{"formula": "Sr2Cu6P3", "sg": "P-62m", "xc": "r2SCAN meta-GGA", "mean Bader effective charge QB of Sr [e]": 1.44, "mean Bader effective charge QB of Cu [e]": 0.07, "mean Bader effective charge QB of P [e]": -1.11}
{"formula": "SrPdSb3", "sg": "Pbcm", "xc": "r²SCAN+rVV10", "mean Bader effective charge QB of Sr [e]": 1.37, "mean Bader effective charge QB of Pd [e]": -0.47, "mean Bader effective charge QB of Sb [e]": -0.30}
{"formula": "C16H13NO3S", "sg": "P-1", "xc": "r²SCAN+rVV10", "mean Bader effective charge QB of C [e]": 0.07, "mean Bader effective charge QB of H [e]": 0.08, "mean Bader effective charge QB of O [e]": -1.32, "mean Bader effective charge QB of N [e]": -1.28, "mean Bader effective charge QB of S [e]": 3.21}
{"formula": "Ba3P2S8", "sg": "P-3m1", "xc": "r²SCAN+rVV10", "mean Bader effective charge QB of Ba [e]": 1.54, "mean Bader effective charge QB of P [e]": 1.74, "mean Bader effective charge QB of S [e]": -1.01}
{"formula": "La3NiGa10", "sg": "Pmmm", "xc": "r2SCAN meta-GGA", "mean Bader effective charge QB of La [e]": 1.44, "mean Bader effective charge QB of Ni [e]": -0.56, "mean Bader effective charge QB of Ga [e]": -0.38}
{"formula": "RaSr5Se6", "sg": "C2/m", "xc": "r²SCAN+rVV10", "mean Bader effective charge QB of Ra [e]": 1.44, "mean Bader effective charge QB of Sr [e]": 1.51, "mean Bader effective charge QB of Se [e]": -1.50}
{"formula": "Sr2Pd4InSi3", "sg": "P-4m2", "xc": "r2SCAN meta-GGA", "mean Bader effective charge QB of Sr [e]": 1.40, "mean Bader effective charge QB of Pd [e]": -0.89, "mean Bader effective charge QB of In [e]": 0.39, "mean Bader effective charge QB of Si [e]": 0.12}
{"formula": "Sr2AgIn", "sg": "P21/m", "xc": "r2SCAN meta-GGA", "mean Bader effective charge QB of Sr [e]": 1.30, "mean Bader effective charge QB of Ag [e]": -1.21, "mean Bader effective charge QB of In [e]": -1.39}